DFT results

HSE06 predicts that a neutral copper antisite on the platinum site (next to 4 Hf and 8 Pt) in tetragonal CuPt6Hf in P4/mmm (32-atom supercell, elemental reference states) (remark: doubtful: it includes the strain energy of another functional's geometry) has a formation energy of 0.58 eV.
PBEsol gives rhombohedral Sn2In4Ag3Au3Pd3 in R3 (remark: doubtful: the cell and its end members may not have kept one structure) an energy of mixing from PdAuAgSn2 and PdAuAgIn2 in the P3m1 structure of -17.88 meV/atom.
r2SCAN predicts that a neutral gold vacancy defect (site 2 of 2) in tetragonal BiAu3Pd12 in P4/mmm (supercell of 32 atoms) has a density of states within about 0.4 eV of the Fermi level of 1.035 states/eV per atom.
PBEsol gives monoclinic Y3LaSi4 in Cm a density of states within about 0.4 eV of the Fermi level of 0.610 states/eV per atom, a shear modulus (Hill average) of 58.70 GPa, a Young's modulus (Hill average) of 143.2 GPa, a Poisson's ratio (Hill average) of 0.220, a longitudinal speed of sound in a polycrystal of 5.787 km/s and a transverse speed of sound in a polycrystal of 3.468 km/s.
HISS predicts that orthorhombic PdLa2Si3 in Fmmm has a density of states within about 0.4 eV of the Fermi level of 0.374 states/eV per atom.
BLYP predicts that the (101) surface of PtAl4Ge in P4/mmm (13.8 Å film) has a work function of 3.37 eV.
r2SCAN predicts that a neutral manganese antisite on the calcium site in rhombohedral MnCaF6 in R-3 (supercell of 32 atoms) has a calculated widest gap near the Fermi level of 0.676 eV and a calculated gap between filled and empty levels of 0.676 eV.
HSE06 predicts that the (0 1 0) monoclinic AgCoLa2 surface in P21/m (6.7 Å thin film) has a work function of 2.64 eV.